[r²SCAN] ScSnO2 in R-3m: permittivity at 633 nm (ε1) = -5.3, permittivity at 633 nm (ε2) = 0.88
[r²SCAN] YCo4Al8 in I4/mmm: electrons per atom (filled shells, Y 4d) = 2.5, band centre from the Fermi level (filled shells, Y 4d) = -2.68 eV, electrons per atom (filled shells, Co 3d) = 8.0, band centre from the Fermi level (filled shells, Co 3d) = -2.08 eV, electrons per atom (filled shells, Al 3p) = 2.3, band centre from the Fermi level (filled shells, Al 3p) = -4.00 eV